First-principles data

Formula; Space group; Case; Method; Result
zirconium iron germanide (ZrFe6Ge6); P6/mmm; -2.4% (11-20) biaxial strain; DFT-r2SCAN; lattice strain perpendicular to the (11-20) planes 1.348 %
ordered AlP0.5As0.5; P3m1; sheared by +1.2% between the [0001] and [1-100] axes; DFT-r2SCAN; calculated Eg (direct) 2.387 eV